Calculations on the reaction Si2H6(g) + H* → SiH3* + SiH4(g) (exchange with a surface group; the molecule's Si atom gives one of its own H atoms to the leaving group, and takes the surface's) at a surface Si atom on Si(111) surface with H termination (1.15 nm² cell) with transition-state theory on rev-vdW-DF2//r²SCAN+rVV10 (remark: not checked against measurements; a higher saddle may lie on the way) yield a log10 of the reaction rate per free site in s⁻¹ from the gas at 1 Torr and 400 °C of -8.2, a log10 of the reaction rate per free site in s⁻¹ from the gas at 1 Torr and 600 °C of -5.6, a log10 of the reaction rate per free site in s⁻¹ from the gas at 1 Torr and 800 °C of -4.0, a log10 of the reaction rate per free site in s⁻¹ from the gas at 1 Torr and 1000 °C of -2.8 and a log10 of the rate constant in s⁻¹ from the adsorbed state at 400 °C of 0.0. Calculations on the etch step (*O)3SiF + HF(g) → (*O)2SiF2 + *OH (HF breaking the Si-O back bond, with a neighbouring group of the surface as the proton's relay) on OH-terminated a-SiO₂, 4.1 OH/nm² (at a site where one Si atom starts bonded to F at 1.58, O at 1.60, O at 1.61, O at 1.63 Å, 1.45 nm² cell) with transition-state theory on rev-vdW-DF2//r²SCAN+rVV10 (remark: r2SCAN+rVV10 missed its lab check on barriers; one patch of a glass that a learned potential made; one site of one small amorphous model; the reference surface relaxed to a lower form; the surface is metastable, as it has a lower form) yield a log10 of the reaction rate per free site (s⁻¹) from the gas at 1 Torr and 25 °C of -2.4, a log10 of the reaction rate per free site (s⁻¹) from the gas at 1 Torr and 250 °C of -0.5, a log10 of the reaction rate per free site (s⁻¹) from the gas at 1 Torr and 600 °C of 0.5, a log10 of the rate constant (s⁻¹) from the adsorbed state at 25 °C of -0.4, a log10 of the rate constant (s⁻¹) from the adsorbed state at 250 °C of 5.0 and a log10 of the rate constant (s⁻¹) from the adsorbed state at 600 °C of 7.8.